Calculated properties

compound, space group, functional, result
RbAuUTeSe2, "Cmcm, orthorhombic", r2SCAN+rVV10, effective mass of electrons 4.20 mₑ
Mg2In, "P-1, triclinic", r2SCAN, elastic stiffness constant C11 80.2 GPa; elastic stiffness constant C12 32.1 GPa; elastic stiffness constant C13 24.5 GPa; elastic stiffness constant C22 66.2 GPa; elastic stiffness constant C23 37.5 GPa; elastic stiffness constant C33 71.8 GPa
BaLaBiCuO5, "P4mm, tetragonal", HSE06, maximum absolute local magnetic moment on Cu (atomic-sphere integration) 0.69 μB
PdPt14Al, "Amm2, orthorhombic", r2SCAN, Fermi-level DOS including spin-orbit effects 1.40 per eV per atom
Ba6Sb3As, "P21/c, monoclinic", r2SCAN+SOC, spin-orbit-induced spin splitting in the valence band 0.00 meV; k-linear spin-splitting coefficient of the valence band 0.00 eV Å; spin-splitting energy ΔE (CB) 0.00 meV; SOC-induced spin-splitting parameter α (conduction band) 0.00 eV Å
La2RuPdC, "P4/mmm, tetragonal", r2SCAN, ε′(633 nm) -2.7; imaginary dielectric function ε2(633 nm) 17
Pu4MoO10, "R-3m, rhombohedral", r2SCAN shifted to the HSE06 gap, computed E_onset − Eg 0.11 eV; direct-transition absorption onset at α = 10 × 10⁴ cm⁻¹ 1.84 eV; α_direct at λ = 589 nm 12 per μm; theoretical maximum power conversion efficiency of a 0.5 μm thick solar cell from direct absorption 26.1 %
Ba2Cu2SeSF2, "P4mm, tetragonal", r2SCAN, Cu-site Vzz -1.30 ×10²¹ V/m²; EFG asymmetry parameter η at the Cu site 0.94; Cu quadrupolar coupling constant CQ (absolute value) 6.90 MHz; highest NQR transition frequency for Cu 3.92 MHz; Se-site Vzz 0.98 ×10²¹ V/m²; EFG asymmetry parameter η at the Se site 0.00
Cs2LiAcCl6, Fm-3m, r2SCAN+rVV10 shifted to the HSE06 gap, direct-transition absorption onset at α = 10 × 10⁴ cm⁻¹ 7.03 eV; α_direct at λ = 589 nm 0.00 per μm; theoretical maximum power conversion efficiency of a 0.5 μm thick solar cell from direct absorption 0.0 %
Ca2Bi, "P4/nmm, tetragonal", r2SCAN+rVV10, plasma frequency ωp 1.32 eV; rms band velocity at the Fermi level 4.43 ×10⁵ m/s; resistivity–mean free path product (ρλ) 131 ×10⁻¹⁶ Ω m²; lowest plasma frequency ωp 1.16 eV; maximum plasma frequency 1.58 eV; product of bulk resistivity and mean free path (ρ0λ) along the optimal axis 104 ×10⁻¹⁶ Ω m²
CrV2Te4, C2/m, r2SCAN, Fermi-level DOS including spin-orbit effects 0.39 per eV per atom
Fe2InI6Cl2, "P1, triclinic", r2SCAN+U+rVV10, energy above the convex hull 169 meV per atom; mass per unit volume 4.11 g/cm3; SOC-corrected formation energy -0.496 eV per atom